Computed values

1. orthorhombic GeAsSe in Pnna, #52, phosphorus interstitial: G0W0 from r2SCAN + r2SCAN+rVV10 relaxation energies (remark: a lower state may be missing; the guest may have taken a host atom's site; a charge may not be stable; not converged with the cell's size; not checked against measurements) (+/0) donor level above the valence band 0.99 eV
2. Cl replacing Ni at the coincidence interface joining the Si-terminated (111) face of NiSi2 to the N-terminated (111) face of TiN, Γ = 1/0.88 atoms/nm², 7:12 interface supercell, twisted by 10.9°, TiN lattice strained -2.8% and -2.8%: r²SCAN (remark: this method missed its lab check; an idealized interface, with no sites tried inside the TiN; the fracture surfaces are metastable; the conductor would break within itself first) Δ(2γ_int) per solute atom in the Rice-Wang model, solute on the NiSi2 fracture surface (negative = embrittling) -2.74 eV, segregation-induced change in W_sep per unit area (solute staying on the NiSi2 fracture surface) -0.50 J m-2
3. polar o-ZrO2 with 12.5% of the cations replaced by Eu and 3.12% of the O sites left vacant as compensation, fully relaxed, single Zr28Eu4O62 SQS: LDA (remark: not checked against measurements; a more distorted form of the stress-free polar phase is lower) mean electronic dielectric constant 5.31
4. β-Si3N4(0001) with 6.0 NH2 and 6.0 NH per nm², reaction N-H* + SiMe(OMe)3 → N-SiMe(OMe)2* + MeOH (first ligand exchange), 1.50 nm² cell: RPBE//r2SCAN+rVV10 (remark: not checked against measurements) reactant adsorption energy (negative if bound) 0.25 eV, net energy change from isolated reactants to isolated products 0.59 eV, energy change on going from infinitely separated reactants to surface-bound products, before any desorb 1.13 eV, volatile by-product desorption energy -0.54 eV
5. diamond-cubic germanium, sulfur-carbon pair (S_Ge–C_Ge), net magnetization 1 μB (q = +1), 0 μB (q = 0): DD-r2SCAN (remark: such values missed their lab check) ΔE_rel at q = +1, initial geometry q = 0 0.09 eV, S (q = +1, from the q = 0 geometry) 4.6, effective vibrational quantum ħΩ at charge +1 along the generalized coordinate Q between charge states +1 and 0 21 meV, ΔE_rel at q = 0, initial geometry q = +1 0.10 eV, S (q = 0, from the q = +1 geometry) 4.5, effective vibrational quantum ħΩ at charge 0 along the generalized coordinate Q between charge states +1 and 0 23 meV
6. adsorbate-free rutile-type SnO2(110), ordered monolayer of the phosphonic acid C6H7O3P (R-PO(OH)2 → RPO3H* + H*, R = phenyl, H* on a surface anion), 3.11 molecules per square nanometre, with 2 in the computational cell: rev-vdW-DF2 (remark: not checked against measurements; sensitive to the slab's thickness; a proton has passed between the heads, so the equation gives their average form) energy of reaction per attached molecule starting from the unfunctionalised substrate and the gas (negative if downhill) -3.50 eV, ΔE_rxn per unit area (vs uncoated surface + gas, negative if exothermic) -10.9 eV/nm²
7. a-In-Ga-O (cation ratio In:Ga = 3:1), In atom (bonded to 5 O; to 6 O without the defect; 3.83 Å from the defect) at interstitial H (charge +1; as a hydroxyl; nearest metals Ga at 2.2 Å, In at 2.6 Å, In at 3.0 Å, Ga at 3.1 Å and In at 3.2 Å): r²SCAN (remark: such values missed their lab check, which had only other elements; a learned potential made the glass) ¹¹⁵In quadrupolar coupling constant C_Q 211 MHz, EFG asymmetry parameter η 0.80
8. amorphous InGaZnO4 quenched at 270 K/ps, In atom (neighbours O at 2.12, 2.17, 2.38, 2.42 and 2.47 Å; nearest metal Ga at 3.01 Å; 2.26 Å from the defect) with the most spin in its sphere at an O vacancy holding one H (charge 0; as H on metal; the missing O was bonded to 2 In, 1 Ga and 1 Zn; nearest metals In at 2.1 Å, Zn at 2.2 Å, In at 2.3 Å, Ga at 3.2 Å and Ga at 3.4 Å): HSE06 on r2SCAN geometries (remark: a learned potential made the glass; it may ionize in a larger cell; this form is never the stable one in HSE06) s-like net spin within the atom's PAW radius 0.252 electrons, p component of the local spin magnetization in the PAW sphere 0.062 electrons, l = 2 spin population in the atom's PAW augmentation sphere 0.005 electrons
9. silyl-transfer reaction GeCl4 + Si2Cl6 → GeCl3SiCl3 + SiCl4 in the gas phase: transition-state theory with Eckart tunneling on PW6B95-D3(BJ)//ωB97X-D3(BJ) (remark: not checked against measurements) log₁₀[k∞(100 °C)/(cm³ molec⁻¹ s⁻¹)] -55.3, log₁₀[k∞(200 °C)/(cm³ molec⁻¹ s⁻¹)] -46.8, log₁₀[k∞(300 °C)/(cm³ molec⁻¹ s⁻¹)] -41.3, log₁₀[k∞(400 °C)/(cm³ molec⁻¹ s⁻¹)] -37.4
10. unpassivated, adsorbate-free Si(001) surface, 2×1, reaction NH3(g) → NH2* + H* (dissociative adsorption) at neighbouring atoms of two dimers in one row (bare Si and bare Si), 2.36 nm² surface cell: RPBE//r2SCAN+rVV10 (remark: r2SCAN+rVV10 missed its lab check on barriers; a state with two lone dangling bonds may have a lower, spin-polarized form) Ea (relative to the adsorbed state) 0.89 eV, saddle-point energy relative to the separated reactants -0.20 eV, backward reaction barrier 1.18 eV
11. elementary step N2O* → N2* + O* on the Ir(111) surface precovered by 2.5 Me-amd nm⁻², 1.61 nm² cell, Me-amd: N,N'-dimethylacetamidinate: r2SCAN+rVV10//rev-vdW-DF2 (remark: the same calculation in rev-vdW-DF2 missed its lab check on clean surfaces' barriers; the clean surface's cell may differ in width) ΔETS relative to the clean surface (gas-phase reference for both) -0.49 eV
12. zinc-blende silicon carbide, silicon-site scandium, minimum-energy configuration at every charge state: DD-r2SCAN (remark: not checked against measurements) defect relaxation volume for q = 0 9.5 Å³, strain derivative of the formation energy in charge state 0 under tensile biaxial strain in the (001) plane -187 meV/%, lowest slope of formation energy vs. tensile strain among defect orientations, uniaxial stress along [110], charge 0 -101 meV/%, maximum ∂E_form/∂ε over orientations, uniaxial tension along [110] with lateral relaxation, charge state 0 -97 meV/%
13. zinc-blende GaAs in F-43m, interstitial W, charge +1, spin 1/2, about C3v symmetry, nucleus: Ga with 4 As at 2.44 to 2.46 Å, 4.73 Å from the atom with the most spin, mean of 3 alike: HSE06 (remark: the isotropic part lacks core polarization) smallest-magnitude principal value of the ⁶⁹Ga hyperfine tensor 18.4 MHz, gallium-69 hyperfine parameter along the principal axis of second-strongest coupling 18.5 MHz, largest-magnitude principal value of the ⁶⁹Ga hyperfine tensor 22.8 MHz
14. the reaction HCHO* → CH2* + O* on Ru(0001) precovered with 1.3 hfac per nm², 1.59 nm² cell, hfac: hexafluoroacetylacetonate: harmonic transition-state theory on r2SCAN+rVV10//rev-vdW-DF2 (remark: the same calculation in rev-vdW-DF2 missed its lab check on clean surfaces' barriers) lg(k_fwd/s⁻¹) at 200 °C 4.2, lg(k_fwd/s⁻¹) at 300 °C 5.8, lg(k_fwd/s⁻¹) at 400 °C 6.9, log₁₀(k_−1/s⁻¹), reverse step, per site with θ = 1 for each reacting adsorbate, T = 300 °C -7.3
15. orthorhombic LuAlSi in Cmcm, #63, (100) surface orientation, [001] transport direction, no grain boundaries, purely diffuse surface scattering: r2SCAN + a Boltzmann size-effect model (remark: not checked against measurements; its bulk resistivity comes from a calculation that missed its lab check) line resistivity at 295 K (5 nm CD, aspect ratio 1) 55.9 micro-ohm cm, line resistivity at 295 K (10 nm CD, aspect ratio 1) 34.2 micro-ohm cm, line resistivity at 295 K (20 nm CD, aspect ratio 1) 23.3 micro-ohm cm
16. Al8SbAs7 in F-43m, Ti on Al's site, an ordered alloy, on the 16e site with 4 As neighbours at a mean 2.48 Å: HSE06 (remark: this method missed its lab check on levels) 0–0 transition energy for electron capture starting from charge state +1 1.37 eV, relaxation energy for electron capture in charge state +1 0.17 eV, average phonon energy for electron capture in charge state +1 36 meV, lower bound on the HR factor for electron capture at charge +1 4.8, classical electron capture barrier for charge state +1 2.09 eV, peak emission energy Eem for electron capture at charge +1 (if radiative) 1.20 eV
17. one F atom replacing one O atom in amorphous In-Zn oxide (In:Zn atomic ratio 1:5): DD-PBE0 (remark: a learned potential made the glass; not checked against measurements; some of its traps are shallow in r2SCAN, and may ionise in a larger cell) σ[ε(+1/-1)], site-to-site 0.32 eV
18. amorphous In-Ga-Zn-O (In:Ga:Zn = 3:2:1), O atom (of those within 4 Å) whose 1s level changes most at an O vacancy holding one H (charge +1): r2SCAN ΔSCF (remark: not checked against measurements; a learned potential made the glass; without the cell's charged background, about 0.2 eV higher per unit of positive charge; some sites include a lasting rearrangement of the glass) O 1s core-level binding energy shift relative to the O average in the defect-free film, averaged over the 3 sites bonded to 1 In and 2 Ga -0.26 eV, mean O 1s core-level binding-energy shift over the 3 sites bonded to 1 In, 2 Ga and 1 Zn (relative to the O mean in the defect-free film) 0.94 eV
19. cubic MgZn3Se4 in P-43m, #215, zinc-site silicon, atomically ordered alloy: HSE06 (remark: the host's gap may be too narrow) (2+/0) transition level above the valence band 1.86 eV, (2+/0) transition level below the conduction band 0.78 eV
20. hexagonal Ti2AlN in P63/mmc, #194, bound B–vacancy pair, with the vacancy on the Ti site,, B surrounded by 4 Al and 5 Ti, one Al atom transferred from the Al to the Ti sublattice: r2SCAN+rVV10 on rescaled r2SCAN geometries (remark: not checked against measurements) vacancy trapping energy of interstitial boron neglecting zero-point energy (positive when trapping is favorable) 0.34 eV, trapping energy of interstitial boron at the vacancy (positive if trapping is favourable, including r2SCAN zero-point energy) 0.37 eV
21. an adlayer of CH3CH(CH2)CH3 on Al/Cu-terminated θ-CuAl2(101), 1.41 nm² cell: rev-vdW-DF2 work function Φ at 2.8 nm⁻² 4.08 eV, mean Bader charge per adsorbate at 2.8 per nm² -0.69 e, work function Φ at 3.6 nm⁻² 4.01 eV, mean Bader charge per adsorbate at 3.6 per nm² -0.68 e, work function Φ at 4.3 nm⁻² 3.96 eV, mean Bader charge per adsorbate at 4.3 per nm² -0.68 e
22. α-titanium in P63/mmc, #194, migration of the Nb_Ti–Vac_Ti pair, path: the lowest for long-range travel within one plane: PBEsol (remark: a rival form or path lies close; this method missed its lab check) volume of migration, defined as +∂Em/∂p -1.6 Å³, strain derivative of the migration barrier for biaxial strain in the (001) plane (tensile positive) 0 meV/%, (∂Em/∂ε)_min over orientations, uniaxial stress along [100], tension positive -73 meV/%, largest (most positive) strain coefficient of the migration energy among orientations, under uniaxial tension along [100] 91 meV/%
23. amorphous Ga-Zn oxide (Ga:Zn = 5:1), O atom (bonded to 3 Ga; 3.39 Å from the defect) at an O vacancy holding two H (charge 0; as two H on metals; the missing O was bonded to 3 Ga; nearest metals Ga at 1.9 Å, Ga at 2.1 Å, Ga at 2.6 Å, Ga at 3.0 Å and Ga at 3.4 Å): HSE06 on r2SCAN geometries (remark: such values missed their lab check; a learned potential made the glass) C_Q(¹⁷O) 2.45 MHz
24. the third transition state in the aqueous cleavage of the Si-H bond of Si(SiH3)3-H (a cluster model of silicon) by OH⁻, 2 further explicit waters, etchant at 1 mol/L, associative path; at this point: H transfer: ωB97M-V/SMD//B3LYP-D4 IAO partial charge of the central Si 0.55 e, IAO atomic charge on the departing H atom -0.42 e
25. reaction Mo((CH3)3CN)2(N(CH3)2)2* → Mo((CH3)3CN)2(CH3NCH2)(N(CH3)2)* + H* on Mo(321) precovered with 7.8 H per nm², surface cell area 1.67 nm²: optB88-vdW//rev-vdW-DF2 (remark: the same calculation in rev-vdW-DF2 missed its lab check on clean surfaces' barriers; the clean surface's value is doubtful) ΔETS relative to the clean surface (gas-phase reference for both) 0.87 eV
26. ZrO2, tetragonal, S.G. P42/nmc, cation sites 3.12% La and 3.12% V, fully relaxed, single Zr30LaVO64 SQS: HSE06 (remark: the same calculation in r2SCAN+rVV10 missed its lab check) mean static k value at fixed strain 44.9, smallest principal component of the clamped static dielectric tensor 20.9, intermediate principal value of the clamped static dielectric tensor 55.9, largest eigenvalue of the static dielectric tensor at fixed strain 58.0
27. the aqueous half-reaction [Ce(H3SiO4)(H2O)7]³⁺ + e⁻ ⇌ [Ce(H3SiO4)(H2O)7]²⁺, ligand, in any protonation state: silicate: ωB97M-V/SMD//B3LYP-D4 with no outer waters and a literature proton hydration energy (remark: this method missed its lab check; the method's mean absolute error on like measurements is 0.49 V) standard reduction potential vs. SHE 2.15 V
28. TiN(111) with a full layer of NH in place of the next N layer, band of the N-H stretch of hydrogen-bonded NH bonded to three Ti (2 modes per cell) at the reacting site after the step N-H* + MoO2Cl2 → N-MoO2Cl* + HCl, cell area 0.9 nm²: PBEsol (remark: such values missed their lab check in r2SCAN+rVV10; an idealized termination; the product may have lower forms) intensity-weighted ⟨ν̃_harm⟩ 3344 cm-1
29. bare non-crystalline HfO2, Cl atom (bonded to Hf of the surface) of reacted HfCl4 (split into Cl3Hf (on Hf and O) and Cl (on Hf)), surface concentration Γ = 0.84 nm⁻²: r2SCAN ΔSCF on r2SCAN+rVV10 geometries (remark: not checked against measurements; one small patch, and a learned potential made the glass; other products may be lower) Cl 2p3/2 core-level shift (CLS) from the line of Cl bound to Hf in gas-phase HfCl4 -3.01 eV, initial-state contribution to the chlorine 2p3/2 chemical shift from chlorine bonded to hafnium in HfCl4 vapour -1.73 eV, final-state component ΔE_final of the Cl 2p3/2 shift from Cl bonded to Hf in HfCl4 gas -1.28 eV
30. the gas-phase ligand exchange Zr(CH3)3Cl + Al(CH3)3 → Zr(CH3)4 + Al(CH3)2Cl: collision-limit rate theory on PBE0-D3(BJ)//ωB97X-D3(BJ) (remark: not checked against measurements; no saddle was found, and the real rate may be far lower) log10 of an upper limit on the rate constant (cm³ molecule⁻¹ s⁻¹) at 100 °C in the high-pressure limit -14.9, log10 of an upper limit on the rate constant (cm³ molecule⁻¹ s⁻¹) at 200 °C in the high-pressure limit -13.6, log10 of an upper limit on the rate constant (cm³ molecule⁻¹ s⁻¹) at 300 °C in the high-pressure limit -12.7, log10 of an upper limit on the rate constant (cm³ molecule⁻¹ s⁻¹) at 400 °C in the high-pressure limit -12.0
31. the gas-phase ligand exchange AlH(CH3)2 + Si(CH3)3(N(CH3)2) → Al(N(CH3)2)(CH3)2 + SiH(CH3)3: transition-state theory with Eckart tunneling on PBE0-D3(BJ)//ωB97X-D3(BJ) (remark: not checked against measurements; overstated, as the saddle lies below the reactants) log₁₀[k∞(100 °C)/(cm³ molec⁻¹ s⁻¹)] -15.0, log₁₀[k∞(200 °C)/(cm³ molec⁻¹ s⁻¹)] -15.3, log₁₀[k∞(300 °C)/(cm³ molec⁻¹ s⁻¹)] -15.5, log₁₀[k∞(400 °C)/(cm³ molec⁻¹ s⁻¹)] -15.6
32. amorphous In-Ga-Zn oxide (In:Ga:Zn = 2:1:2), O atom (bonded to 1 In, 1 Ga and 2 Zn at 1.90 to 2.42 Å), defect-free, quenched sample 7: HSE06 on r2SCAN geometries (remark: such values missed their lab check; a learned potential made the glass) C_Q(¹⁷O) -1.88 MHz